Computed values

the aqueous cleavage of the Ge-Si bond of GeH2(SiH3)-SiH3 (a cluster model of SiGe) by OH⁻, 3 further explicit waters, etchant at 1 mol/L, direct path with no adduct
functional: LC-ωPBE-D3(BJ)/SMD//B3LYP-D4
remark: this method missed its lab check; ωB97M-V's barriers for Ge and SiGe are far above those from measured etch rates
activation free energy at 25 °C (largest rise from the reactants or any earlier minimum): 135.7 kJ mol⁻¹
log10 of the Eyring rate constant per bond (s⁻¹) at 25 °C and 1 M etchant: -11.0